First-principles data

Crystal; Symmetry; Method; Bulk modulus B0 [GPa]
LiAgSn2F10·2H2O; P1; r2SCAN; 21
Cr3O5; C2/c; r2SCAN+U; 214
Zr5Y2O13; P1; r2SCAN; 212
V2AlLiO4; P2/m; r2SCAN+U; 176
Fe4SrO7; P6_3/m; r2SCAN+U; 129
Ga2Co3Fe3; Amm2; r2SCAN; 166
CuMgAs; Pnma; r2SCAN; 87
Mn6IrGe; Fm-3m; r2SCAN; 80
TiGe2O6; P42/mnm; r2SCAN+U; 245
Co2Mn3SiO12H2; P2/m; r2SCAN+rVV10; 234
Os2MnO6; P4_2/mnm; r2SCAN+U; 190
Cu4PdCo3; P4/mmm; r2SCAN; 179